First-principles data

r²SCAN predicts that V33Cr3B16As6 [C2] has a magnetization M of 0.00 μB per atom.
r²SCAN predicts that Ti2NiGe2 [C2/m, #12] (remark: the magnetic order is undecided) has a largest local moment of 0.09 μ_B, a saturation magnetisation μ_0M_s of 0.02 T, a magnitude of the spin polarization at the Fermi level of 17 % and an energy by which FM order is favored over the best competing order of 1 meV per magnetic atom.
r²SCAN gives Ta2MoC2 [P4/nmm, #129] a calculated density of 13.18 g cm⁻³, an energy relative to competing phases of -8 meV atom⁻¹, a cohesive energy per atom of 7.92 eV atom⁻¹ and a density of states at the Fermi energy of 0.36 per eV per atom.
r2SCAN+U gives copper monoxide [C2/c, #15] a modulus of rigidity of 57 GPa and a Young's modulus (Y) of 149 GPa.
r²SCAN predicts that Fe3Ru4Al8 [R-3m, #166] has a magnetization M of 0.08 μB per atom.
r2SCAN+U gives CuNi2CrO6 [P2_1/m, #11] a heat of formation of -1.30 eV atom⁻¹.
HSE06 predicts that LiAlB4C4 [P6_3mc, #186] has a calculated VBM–CBM gap of 1.47 eV.
r2SCAN+rVV10 predicts that Co3Sn3As4 [Pbca, #61] has a magnetization M of 0.00 μB per atom.
r2SCAN+rVV10 predicts that LaRhS3 [Pnma, #62] has a mean atomic volume of 19.3 Å³/atom.
r²SCAN predicts that LaTa5N4 [P21/m] has a mean atomic volume of 13.7 Å³/atom.
r²SCAN predicts that Cr3Ni3Pd [Cmcm, #63] has a calculated density of 8.46 g cm⁻³, an energy relative to competing phases of 34 meV atom⁻¹, a cohesive energy per atom of 4.08 eV atom⁻¹ and a density of states at the Fermi energy of 0.78 per eV per atom.
r2SCAN+rVV10 gives Fe2SeS2 [C2/m, #12] a largest local moment of 3.41 μ_B, a saturation magnetisation μ_0M_s of 0.00 T and a magnitude of the spin polarization at the Fermi level of 41 %.
HSE06 gives Nd2MnTiO6 [P2_1/c, #14] (remark: 4f levels left out) a calculated smallest direct band-gap energy E_g,dir of 3.02 eV.
r2SCAN+U predicts that Cu3NiO5 [P-1, #2] has a heat of formation of -0.83 eV atom⁻¹.
r²SCAN gives the (010) facet of Cs3Au3Bi2 [Cmce, #64] a surface energy γ of 0.15 J m⁻².
r²SCAN gives the (01-11) facet of La2MoO6 [P-3c1, #165] a surface energy γ of 0.70 J m⁻².